r²SCAN+rVV10 run on InAl7PAs7 (Cm), neutral H interstitial, 32-atom cell, from the pure elements finished: defect formation enthalpy ΔH_f = 2.04 eV
MACE-MPA-0 (machine-learned potential) run on K2ZrCl4Br2 (I4/m) finished: K_0 = 7 GPa
HSE06 run on N7 Nb1 Ti4 Zr2 (R-3m), Sn dopant on a Ti site (site 2 of 2), 8.33% Sn substitution (remark: doubtful: the cells may differ in a second way, such as a distortion that only some of them made, so their differences needn't come from the stated change) finished: N(E) within ~0.4 eV of E_F = 0.289 states/eV per atom
r2SCAN run on cubic yttria, Gd dopant on an Y site (site 2 of 2), 1/16 substitution finished: net spin magnetisation per cell = 7 Bohr magnetons, maximum site-projected spin moment = 6.911 Bohr magnetons
r²SCAN+SOC run on Ta4NbIr5 (P4/mmm), Ti substituting for Ta (site 2 of 2), 1 in 16 finished: N(E) within ~0.4 eV of E_F = 0.781 states/eV per atom
HSE06 run on TeO3 (R-3c), (10-10) surface, 5.7 Å film finished: average nearest-neighbor distance = 1.809 Å, slab thickness between the outermost nuclei = 6.543 Å, minimum nearest-neighbour distance = 1.753 Å
PBEsol run on Co2GaAl, (110) film, about 8 Å thick finished: cell parameter a = 4.002 Å, b-axis length = 5.660 Å, average nearest-neighbor distance = 2.413 Å, out-of-plane distance between the outermost atoms = 6.323 Å
r²SCAN+rVV10 run on Al1 Mn1 Pd6 (P4/mmm), neutral Pd monovacancy (next to 4 Mn and 8 Pd), calculated in a cell of 32 atoms finished: N(E) within ~0.4 eV of E_F = 0.729 states/eV per atom, electron spin polarization in an energy window around E_F = -3.70 %, net spin magnetisation per cell = 18.36 Bohr magnetons, maximum site-projected spin moment = 4.250 Bohr magnetons
LDA run on Ba1 Mg2 Sb2 (C2/c) finished: calculated maximum gap around the Fermi energy = 1.170 eV, calculated energy gap between occupied and unoccupied states = 1.170 eV
WC run on Mo2 Si3 Ti3 (Amm2), Sn dopant on a Si site (site 4 of 4), 16.7% Sn substitution finished: N(E) within ~0.4 eV of E_F = 0.738 states/eV per atom
LDA run on Al3 Fe1 Si2 Ti3 (P31m), As dopant on a Si site, 1/6 substitution finished: N(E) within ~0.4 eV of E_F = 0.782 states/eV per atom
r²SCAN+D3(BJ) run on Pt3 Te8 (R-3), neutral H interstitial, calculated in a cell of 33 atoms finished: N(E) within ~0.4 eV of E_F = 0.424 states/eV per atom